crystal & space group & system & functional & remark & electron work function [eV] \\
\hline
monoclinic Pd2Ba3Ge4(110) surface & #12 & film thickness 11.9 Å & HSE12s & - & 3.08 \\
hexagonal Mo2TaCN2(11-20) surface & #187 & film thickness 4.3 Å & r2SCAN+SOC & - & 4.18 \\
Co2AlSi & - & (110) film, about 8 Å thick (on the ordered crystal's own axes), with Ga for the outermost Al & r2SCAN & doubtful & 4.72 \\
tetragonal CoCr2B2(101) surface & #127 & film thickness 6.5 Å & r2SCAN & - & 4.11 \\